crystal, symmetry, functional, remark, formation energy [eV/atom]
hexagonal VTiGe, No. 189, BLYP, doubtful: it includes the strain energy of another functional's geometry, -0.22
tetragonal VPd2Au, No. 123, HSE, -, -0.22
trigonal In2B2NSb3, No. 156, r²SCAN, -, 0.25
rhombohedral Ti3NbC2, No. 166, AM05, doubtful: it includes the strain energy of another functional's geometry, -0.65
CdZn2Se2Te, Cmc21, GGA-PBEsol, -, -0.54
cubic MgZnK2F6, No. 225, DFT-LDA, -, -3.15
Cs2YScS4, P-3m1, MS-PBEl, -, -1.82
SrAlAgSn2, I-4m2, r²SCAN, -, -0.31
TaMo3, P4/mmm, RPA@r2SCAN, -, -0.13
rhombohedral Ru2NiCu, No. 166, AM05, doubtful: it includes the strain energy of another functional's geometry, 0.24
rhombohedral Ba3CaSi8, No. 155, r²SCAN, -, -0.42
monoclinic Au2Ga2Se3Te, No. 5, r²SCAN, -, -0.35
monoclinic Ag2CdSiSeTe3, No. 8, r²SCAN, -, -0.27
rhombohedral BaInCu2, No. 160, GGA-PBEsol, -, -0.11
tetragonal Ba3Mg2Zn, No. 123, PET-OMAD-S (machine-learned potential), -, -0.06
orthorhombic Mg2PdO4, No. 65, SevenNet-l3i5 (machine-learned potential), -, -1.71